First-principles data

Experiment gives unstrained PbTiO3 (tetragonal, P4mm) a highest zone-centre phonon of 794 cm⁻¹ (single crystal, A1(LO3) mode, Raman). With MACE-MPA-0 (machine-learned potential), we obtain for PbTiO3 in Amm2 (on the lattice of PbZrO3) (remark: without LO-TO splitting) a maximum zone-center phonon frequency (no LO-TO splitting) of 623 1/cm.

Calculations on Ge5Si in Imm2 (biaxially strained by -0.5% in the (001) plane) with SevenNet-0 (machine-learned potential) (remark: without LO-TO splitting) yield a maximum zone-center phonon frequency (no LO-TO splitting) of 307 1/cm.